Task: estimate the vdW-DF-cx result for a (110)-oriented tetragonal TiNb surface [P4/mmm, no. 123] (9.7 Å thick film).
Answer: density of electronic states g(E) within roughly 0.2 eV on either side of the Fermi level 1.565 states/eV per atom

Q: What does DFT (PBEsol) give for a (11-20)-oriented rhombohedral CoPtNi3 surface [R3m, no. 160] (5.1 Å thick film)?
A: The density of electronic states g(E) within roughly 0.2 eV on either side of the Fermi level is 1.549 states/eV per atom, the spin polarization ratio near the Fermi energy is -79.58 % and the highest spin moment of any atom is 1.946 μB.

Q: What does SOGGA give for a (001)-oriented monoclinic Y4RhNi surface [C2/c, no. 15] (7.6 Å thick film)?
A: The density of electronic states g(E) within roughly 0.2 eV on either side of the Fermi level is 1.137 states/eV per atom.

Q: What does HSE06 hybrid DFT give for the (0001) surface of RuIr2Si2 [P-3m1] (10.2 Å film)?
A: The density of electronic states g(E) within roughly 0.2 eV on either side of the Fermi level is 0.313 states/eV per atom.